With DD-r²SCANH with spin-orbit coupling, we obtain for cadmium zinc selenide (Cd3ZnSe4) in P-43m an Eg^dir − Eg (DD-r2SCANH) of 0.00 eV.
With DD-r²SCANH, we obtain for epsilon-VO(PO4) in Cc an Eg^dir − Eg (DD-r2SCANH) of 0.03 eV.
With DD-r²SCANH with spin-orbit coupling, we obtain for KHg(OCN)3 in Pnma an Eg^dir − Eg (DD-r2SCANH) of 0.16 eV.
Calculations on mercury zinc selenide (HgZn2Se3) in Cc with DD-r²SCANH with spin-orbit coupling yield an Eg^dir − Eg (DD-r2SCANH) of 0.00 eV.
Calculations on A-type Nd2O3 with DD-r²SCANH (remark: 4f levels left out) yield an Eg^dir − Eg (DD-r2SCANH) of 0.40 eV.
Calculations on tetragonal SrWO4 with DD-r²SCANH with spin-orbit coupling yield an Eg^dir − Eg (DD-r2SCANH) of 0.00 eV.
With DD-r²SCANH with spin-orbit coupling, we obtain for strontium hafnium oxide (Sr6HfO8) in Fm-3m an Eg^dir − Eg (DD-r2SCANH) of 0.00 eV.
Calculations on calcium yttrium niobium oxide (Ca2YNbO6) in P2_1/c with DD-r²SCANH with spin-orbit coupling yield an Eg^dir − Eg (DD-r2SCANH) of 0.07 eV.
Calculations on N-phase NaNbO3 with DD-r²SCANH with spin-orbit coupling yield an Eg^dir − Eg (DD-r2SCANH) of 0.00 eV.
With DD-r²SCANH with spin-orbit coupling, we obtain for copper cadmium oxide (Cu2CdO4) in I4_1/a an Eg^dir − Eg (DD-r2SCANH) of 0.00 eV.
With DD-r²SCANH with spin-orbit coupling, we obtain for Sr3GeO5 in P4/ncc an Eg^dir − Eg (DD-r2SCANH) of 0.00 eV.
With DD-r²SCANH with spin-orbit coupling, we obtain for strontium osmium hydride (Sr2OsH6) in Fm-3m an Eg^dir − Eg (DD-r2SCANH) of 0.12 eV.
Calculations on cesium niobium nitride (CsNbN2) in Fd-3m with DD-r²SCANH with spin-orbit coupling yield an Eg^dir − Eg (DD-r2SCANH) of 0.01 eV.
With DD-r²SCANH with spin-orbit coupling, we obtain for rubidium copper zirconium sulfide (Rb2Cu2ZrS4) in C2/m an Eg^dir − Eg (DD-r2SCANH) of 0.00 eV.
Calculations on Mg3TeSe2 in P-3m1 with DD-r²SCANH with spin-orbit coupling yield an Eg^dir − Eg (DD-r2SCANH) of 1.03 eV.
With DD-r²SCANH with spin-orbit coupling, we obtain for scandium gallium oxide (Sc3GaO6) in R-3 an Eg^dir − Eg (DD-r2SCANH) of 0.11 eV.